HISS gives C_Si + F near the 4H-SiC/SiO2 interface (polar faces) (d = 0.8 Å into 4H-SiC, interface 1: SiO2/Si-face 4H-SiC(0001)) (remark: one site in one model; not checked against measurements) a passivation energy E_pass vs. F2 molecules at EF = Ev + Eg/2 of 4H-SiC (exothermic if negative) of -4.61 eV and a passivation energy using HF, liberating 1/2 H2, negative when exothermic, with EF at gap centre of 4H-SiC of -1.57 eV.